Simulation summary

- Zn3Ge3P4Cl4 (Imm2): vdW-DF electron effective mass m* 0.34 m0
- Sr2ZrHfO6 (Fm-3m, no. 225): r2SCAN electron effective mass m* 0.50 m0
- Pb4FeTaO8 (Cmmm, no. 65): r2SCAN (remark: doubtful) electron effective mass m* 0.85 m0
- spinel tin nitride: PBEsol electron effective mass m* 0.09 m0